crystal; space group; case; theory; remark; result
the reaction Ru(acac)2(CO)2* → Ru(acac)2(CO)* + CO* on Ru(0001) precovered with 23.9 B per nm²; -; 1.59 nm² cell, acac: acetylacetonate; harmonic transition-state theory on rev-vdW-DF2; "this method missed its lab check on clean surfaces' barriers; the surface itself rearranges; the barrier may be too high, as the path starts above the reactants' lowest state; the saddle has no imaginary mode on a rigid slab; the search may have missed a lower arrangement of the layer; may be too fast, as any rise to the separated fragments isn't counted"; "log10 k_fwd (s⁻¹) at 200 °C 1.4; log10 k_fwd (s⁻¹) at 300 °C 3.5; log10 k_fwd (s⁻¹) at 400 °C 4.9"
gaseous InH(OiPr); -; name: hydrido(isopropoxo)indium; binary-encounter-Bethe (BEB) theory on G0W0 levels//ωB97X-D3(BJ); not checked against measurements; "total EI cross section (50 eV) 14.8 Å²; total EI cross section (70 eV) 15.7 Å²; total EI cross section (100 eV) 15.4 Å²; total EI cross section (200 eV) 12.5 Å²; total EI cross section (500 eV) 7.54 Å²; total EI cross section (1000 eV) 4.63 Å²"
cadmium telluride; F4̄3m, no. 216; strained along the (110) plane normal, no lateral cell relaxation; RPBE; "not checked against measurements; in r2SCAN an instability sets in before the peak"; "theoretical strength in uniaxial strain, taken at the first true-stress peak 4.75 GPa; engineering strain corresponding to the ideal tensile strength 18 %"
amorphous InZnO_x (In/Zn = 1/5); -; Zn atom (bonded to 4 O at 1.92 to 2.01 Å), quenched, defect-free, sample ID 3; LAK on r²SCAN geometries; "such values missed their lab check; a learned potential made the glass; the sign means little, as η is near 1"; C_Q (e²qQ/h) of ⁶⁷Zn 14.9 MHz
zircon-type hafnium silicate; -; La_Hf–La_Hf complex, charge -1, spin 1/2, about C2h symmetry, nucleus: O with 1 Si at 1.61 Å and 2 La at 2.33 to 2.38 Å, with the most spin, mean of 2 alike; hybrid DFT (HSE06); -; "isotropic ¹⁷O HFCC -20.2 MHz; A_dip(¹⁷O) (A∥ = A_iso + 2A_dip) -43.0 MHz; spin density integrated over the atom's Voronoi cell 0.263 electrons; atomic s spin population ρs (PAW sphere) 0.004 electrons; atomic p spin population ρp (PAW sphere) 0.229 electrons"
an extra Mo atom in borophosphosilicate glass with three B and two P to 14 Si; -; Fermi level at mid-gap; DD-PBE0 on r²SCAN geometries; "not checked against measurements; the glass is a bond-switching model; no lower charge was tried"; energetically favoured charge state 2 e
carbon adatom on rhodium (111); -; -; RPBE; the same calculation in r2SCAN+rVV10 missed its lab check on barriers; hopping diffusion barrier E_hop along the lowest-barrier direction 0.671 eV
unsupported (1̄11) nanosheet comprising 6 cationic layers of m-Hf₀.₅Zr₀.₅O₂ (P21/c); -; Hf and Zr in alternate planes, with 2 H2O taken up on each face, doped with 2 N for O and 1 O vacancy per 44 Å² cell, dopants in the second cation layer at the face with the higher vacuum level before doping; r²SCAN+rVV10; "not checked against measurements; sensitive to the arrangement of H"; "mean bond-vector displacement upon doping in cation plane 1, counted from the undoped film's higher-vacuum-level face 0.15 Å; mean bond-vector displacement upon doping in cation plane 2, counted from the undoped film's higher-vacuum-level face 0.44 Å; mean bond-vector displacement upon doping in cation plane 3, counted from the undoped film's higher-vacuum-level face 0.04 Å; mean bond-vector displacement upon doping in cation plane 4, counted from the undoped film's higher-vacuum-level face 0.01 Å; mean bond-vector displacement upon doping in cation plane 5, counted from the undoped film's higher-vacuum-level face 0.01 Å; mean bond-vector displacement upon doping in cation plane 6, counted from the undoped film's higher-vacuum-level face 0.00 Å"
initially bare Mo(110), then modified (added H: 28.6 per nm²); -; recoil ejection of H from the surface, kick along the outward normal to the H atom, which has 1 H-Mo bond to the surface and is outermost, 0.84 nm² cell at 0 K; r²SCAN molecular dynamics; this method missed its lab check on differences between elements' cohesive energies; "minimum recoil energy for ejection 2.76 eV; ratio of threshold recoil energy to frozen-atom removal energy 1.02"
ditungsten nitride; I4₁/amd, no. 141; Pd_N; PBEsol on r²SCAN geometries; "not checked against measurements; the host's order may not be its lowest"; E_sol(Pd) vs. bulk Pd and N₂ 6.47 eV
amorphous mixed oxide of indium, gallium and zinc in the atomic proportions 1:1:4; -; O atom (bonded to 1 In, 1 Ga and 1 Zn at 1.84 to 2.01 Å), quenched, defect-free, sample ID 6; LAK on r²SCAN geometries; "such values missed their lab check; a learned potential made the glass; the sign means little, as η is near 1"; NQCC C_Q for ¹⁷O -4.65 MHz
hexagonal boron nitride; -; B_N–Be_B complex, at the measured lattice, charge 0, spin 1/2, about Cs symmetry, nucleus: N with 3 B at 1.44 to 1.45 Å, 3.33 Å from the atom with the most spin, mean of 2 alike; r²SCAN on HSE06 geometries; -; "¹⁴N quadrupole coupling constant e²qQ/h -0.03 MHz; spin density integrated over the atom's Voronoi cell 0.016 electrons"
3C-SiC (F-43m) with Mg on 6.25% of the Si sites (3.0×10²¹ cm⁻³); -; periodic array of neutral dopants, at the undoped r2SCAN lattice, no spin-orbit coupling; DFT (r2SCAN); "not checked against measurements; its carriers are neither clearly free nor bound"; "host-core-aligned shift of the conduction band minimum (CBM) with doping 0.197 eV; unfolded spectral weight of the conduction band minimum 96 %; Mg-projected weight of the conduction-band edge 1.7 %; spin splitting at the bottom of the conduction band (E_minority − E_majority) 0.028 eV"
α-alumina; -; Cl_O–Zr_Al complex, charge 0, spin 1, about C1 symmetry, nucleus: O with 3 Al at 1.79 to 1.90 Å and 1 Zr at 2.11 Å, 2.11 Å from the atom with the most spin; hybrid DFT (HSE06); the ground state is unsure; "isotropic ¹⁷O HFCC 0.25 MHz; A_dip(¹⁷O) (A∥ = A_iso + 2A_dip) -2.88 MHz; e²qQ/h for ¹⁷O 2.27 MHz; quadrupole asymmetry parameter 0.66; spin density integrated over the atom's Voronoi cell 0.088 electrons; atomic p spin population ρp (PAW sphere) 0.018 electrons"
initially bare NiSi(010), in the setting Pnma, whose b is the shortest axis, after adsorbing 14.2 N per nm²; -; 1.13 nm² cell; r²SCAN+rVV10; "a rebuilt layer, which a real surface needn't reach; the starting surface has a lower form"; "mean Bader charge of added N bonded to 1 Ni and 2 Si -2.12 e; mean nitrogen–nickel bond length for newly added nitrogen bonded to 1 nickel and 2 silicon 1.985 Å; mean r_N–Si for added N bound to 1 Ni and 2 Si 1.688 Å"
non-polar orthorhombic (Pbcn) HfO2 with Sr on 3.12% of the cation sites and Nb on 6.25% of the cation sites; -; stress-free, one quasi-random Hf29Nb2SrO64 cell; HSE06 on r²SCAN+rVV10 geometries; not checked against measurements; energy above the polar orthorhombic phase (Pca2_1) -7.6 meV per formula unit
dissociation of ZrCl₃(NiPr₂)⁺ into ZrCl₃⁺ and NiPr₂ in the gas phase; -; -; ωB97M-V//ωB97X-D3(BJ); not checked against measurements; ΔE of dissociation at 0 K 3.57 eV
β-gallium oxide; C2/m, no. 12; S_O–V_O complex, O sites: CN = 3 to Ga, d_avg = 1.91 Å, and CN = 4 to Ga, d_avg = 2.01 Å, M = 0 μB (q = +2), 1 μB (q = +1), metastable at q = +1; DD-r²SCAN; "one charge is never the lowest (negative U); such values missed their lab check"; vertical optical ionization energy, electron to the conduction band, initial charge state +1 1.96 eV
monoclinic ZrO2; P21/c; Ni on Zr's site, charge +2, spin 1, about C1 symmetry, nucleus: O with 3 Zr at 2.03 to 2.21 Å, 2.79 Å from the atom with the most spin; PBEsol on HSE06 geometries; a lower, rearranged state exists; "isotropic ¹⁷O HFCC -2.95 MHz; A_dip(¹⁷O) (A∥ = A_iso + 2A_dip) -6.33 MHz; spin density integrated over the atom's Voronoi cell 0.083 electrons"
clean Pt(111); -; ordered monolayer of the phosphonic acid C6H2F5O3P (R-PO(OH)2 → RPO3H* + ½ H2, R = pentafluorophenyl); optB88-vdW on rev-vdW-DF2 geometries; "this kind of calculation missed its lab check; at one density or more, includes a rearrangement of the surface"; packing density with the lowest energy per molecule among 3, 3.75 and 4.28 3.75 molecules/nm²
dissociation of SiCl₂* into SiCl* and Cl* on the Si-terminated HfSi(210) surface (lattice parameters b < c < a); -; -; optB88-vdW//rev-vdW-DF2; not checked against measurements; reaction energy at infinite separation of the adsorbed species -0.36 eV
bare Co(0001); -; "C atom (bonded to 3 H and C; one of 3 alike) of intact adsorbed tBuCOOH, coverage 1.19 per nm²"; PBEsol ΔSCF on r²SCAN+rVV10 geometries; "not checked against measurements; the hole is probably overscreened in this small cell; a charge-transfer final state, so the main line may lie higher"; core-level C 1s binding-energy shift (relative to C bonded to 3 H and C in gaseous tBuCOOH, a mean over 3 such atoms, after adding the adsorbate-free surface's work function) 0.30 eV
the first intermediate in the aqueous cleavage of the Ge-O bond of Ge(OH)3-OH by water; -; "3 further explicit waters, in pure water, associative path; at this point: adduct"; B3LYP-D4/C-PCM; -; Ge–O distance to the leaving group 1.799 Å
amorphous Si₂N₂O (1.7 NH₂, 3.4 OH, 3.4 NH per nm²) with 6.8 HF per nm² adsorbed; -; removal of one surface atom as H2O(g), surface unit cell of 1.18 nm²; RPBE//r²SCAN+rVV10; "not checked against measurements; a rebuilt layer, which a real surface needn't reach; an upper bound; one patch of a glass that a learned potential made; the starting surface has a lower form"; ΔE_removal at the most favorable site found, with any ligands drawn from the surface 0.36 eV
rearranged form of hydroxylated tetragonal SrTiO3(001), SrO-ended, with OH that bridge two Sr and lattice OH, after replacing 1.7 OH per nm² by Br; -; reaction OH(surface) + HBr(g) → Br(surface) + H2O(g), 1.21 nm² cell; rev-vdW-DF2//r²SCAN+rVV10; not checked against measurements; "average ΔE of reaction over the coverage range from zero to the present coverage -1.08 eV; avg. reaction energy, initial coverage 0.8 nm⁻², final coverage as stated -1.03 eV"
polar orthorhombic Hf₀.₅Zr₀.₅O₂ with Ti substituting for 12.5% of the cations; -; (001) film, εxx = εyy = +2%, single SQS cell (Hf₁₄Zr₁₄Ti₄O₆₄), lowest unconstrained switching pathway found, 32 f.u. switched; r²SCAN+rVV10; -; "V‡ per cation site 34.02 Å³; computed energy band gap (at the transition state) 3.4 eV"
tetragonal P42/nmc ZrO₂ with Zn and Mo substituting 3.12% and 3.12% of the cations, respectively; -; fully relaxed Zr₃₀ZnMoO₆₄ supercell, one special quasi-random structure; HSE06 on r²SCAN+rVV10 geometries; not checked against measurements; "highest occupied energy level vs. that of the polar Pca2_1 polymorph, aligned on the anions -0.18 eV; conduction band minimum relative to that of the polar Pca21 phase (aligned at the anions) 0.33 eV"
amorphous mixed oxide of indium, gallium and zinc in the atomic proportions 10:1:1; -; "In atom (bonded to 6 O; 3.81 Å from the defect) at an O vacancy (charge +2; the missing O was bonded to 2 In and 2 Zn; nearest metals Zn at 2.2 Å, In at 2.3 Å, In at 2.5 Å, Zn at 2.5 Å and In at 3.4 Å)"; DFT (r2SCAN); "such values missed their lab check, which had only other elements; a learned potential made the glass; the sign means little, as η is near 1"; "¹¹⁵In quadrupole coupling C_Q (eQV_zz/h) -200 MHz; η (EFG) 0.96"
hafnium oxide; Pca2₁, no. 29; Mg_Hf–Ta_Hf complex, charge -2, spin 1/2, about C1 symmetry, nucleus: Hf with 7 O at 2.05 to 2.25 Å, 3.56 Å from the atom with the most spin; hybrid DFT (HSE06); "hardly checked against measurements for such a metal; the electron may be partly the host's own; the isotropic part lacks core polarization"; "principal component of A(¹⁷⁷Hf) with the smallest absolute value 7.98 MHz; intermediate-magnitude principal value of the ¹⁷⁷Hf hyperfine tensor 8.54 MHz; ¹⁷⁷Hf principal hyperfine coupling constant (largest in magnitude) 8.99 MHz"
amorphous InGaO_x (In/Ga = 3/1); -; "O atom (bonded to 1 In and 2 Ga; 3.23 Å from the defect) at an O vacancy (charge +2; the missing O was bonded to 3 In; nearest metals In at 2.4 Å, In at 2.6 Å, In at 2.8 Å, In at 2.8 Å and Ga at 2.9 Å)"; LAK on r²SCAN geometries; "such values missed their lab check; a learned potential made the glass"; NQCC C_Q for ¹⁷O 5.78 MHz
gaseous Pd(MeCp)(allyl); -; name: (allyl)(methylcyclopentadienyl)palladium; binary-encounter-Bethe (BEB) theory on Hartree-Fock orbitals with an ωB97M-V threshold; not checked against measurements; "peak total electron-impact ionisation cross-section 26.3 Å²; peak position of the electron-impact ionization cross section 76 eV"
amorphous In-Ga oxide (In:Ga = 1:5); -; "O atom (neighbours Ga at 1.85 Å (which has 4 O), Ga at 1.85 Å (4 O), Ga at 1.97 Å (5 O); 2.5 Å from the defect) at an O vacancy (charge 0; the missing O was bonded to 3 Ga; nearest metals Ga at 1.5 Å, Ga at 2.0 Å, Ga at 2.1 Å, In at 3.5 Å and Ga at 3.7 Å), 1 eV broadening, energy scale calibrated to ZnO's measured peak"; r²SCAN with half a core hole; "not checked against measurements; a learned potential made the glass"; "X-ray absorption cross-section σ at O K-edge peak 1 of 3 0.97 Mb; cross section at the 2nd of 3 maxima in the O K-edge NEXAFS 0.84 Mb; O K-edge XAS peak height (absolute cross section, 3rd of 3 peaks) 0.97 Mb"